| Formula | Case | Theory | Remark | Isotropic ²⁷Al hyperfine coupling a [MHz] | Axial ²⁷Al hyperfine coupling b (A∥ = a + 2b) [MHz] |
|---|---|---|---|---|---|
| θ-alumina | vacancy–Hf defect pair (V_Al–Hf_Al), charge 0, spin 1, on the Al site with 4 O at a mean 1.77 Å and the Al site with 4 O at a mean 1.77 Å, about Cs symmetry, nucleus: Al with 4 O at 1.75 to 1.79 Å, 3.17 Å from the atom with the most spin, mean of 2 alike | r²SCAN on HSE06 geometries | the ground state is unsure; the isotropic part lacks core polarization | -2.24 | 0.24 |
| aluminum nitride | vacancy–Sc defect pair (V_N–Sc_Al), charge -2, spin 1/2, about C1 symmetry, nucleus: Al with 4 N at 1.86 to 1.90 Å, 5.27 Å from the atom with the most spin | PBEsol on HSE06 geometries | the isotropic part lacks core polarization | 31.1 | 1.91 |